Computed values

At the r²SCAN+rVV10 level, C2H2N4O2 [P2_1/c, no. 14] shows a NN H–N separation of 1.04 Å, a NN C–H separation of 1.08 Å, a NN O–N separation of 1.22 Å and a NN C–N separation of 1.32 Å.